DFT results

1. O-deficient site (V_O) with added F close to the a-La2O3/a-SiO2 interface, distance from interface 1 into the amorphous La2O3: 1.8 Å: r2SCAN (remark: one site in one model; a lower electronic state wasn't relaxed; not checked against measurements) F binding energy relative to interstitial F 5.2 Å into a-La2O3, positive if bound, E_F at the CBM of a-La2O3 0.24 eV